Simulation summary

Calculations on Ba2BiTaO6 (C2/m) with DFT-PBEsol yield a lattice constant a of 10.40 Å, a lattice constant b of 6.011 Å, a lattice constant c of 6.090 Å, a density of 8.122 g/cm³, a mean distance to the nearest neighbour of 2.160 Å and a β of the conventional cell of 125.2 °. With DFT-PBE, we obtain for As3Fe12P4 (P-6) a lattice constant a of 8.527 Å and a lattice constant c of 3.514 Å. Calculations on Mn3MoO12Sr4 (P4/mmm) with PBE+U yield a lattice constant a of 5.616 Å and a lattice constant c of 7.814 Å. With DFT-PBE, we obtain for NiPdSi2 (P2_1) (-0.5% biaxial strain in the (010) plane) a lattice constant a of 4.509 Å, a lattice constant b of 4.960 Å, a lattice constant c of 4.677 Å, a density of 7.032 g/cm³, a mean distance to the nearest neighbour of 2.421 Å and a shortest distance from Pd to its first shell of neighbours of 2.436 Å.